{"formula": "a bilayer of α-In2Se3-type Ga2S3 (fourfold side down) sliding from AbBcA BaAcB to AbBcA CbBaC stacking", "case": "sites lettered from the bottom, anions in capitals", "xc": "LDA", "remark": "not checked against measurements", "lattice constant (fixed at the lone layer's) [Å]": 3.554, "change in the electrostatic potential step (vacuum above minus below) [mV]": -49.1, "switchable 2D polarization (half the magnitude of the change in the vertical dipole per area) [pC/m]": 0.217, "peak interlayer shear stress (out of AbBcA BaAcB stacking) [MPa]": 335}